Calculated properties

formula	symmetry	functional	result
Ni$_{5}$Mo	#2	MACE-MPA-0 (machine-learned potential)	highest phonon frequency at q = 0 for the cell used in the calculation 234.5 cm^-1
ordered Hf$_{1.5}$Zr$_{0.25}$Ti$_{0.25}$Rh	#107	PBEsol	B$_{0}$ 159 GPa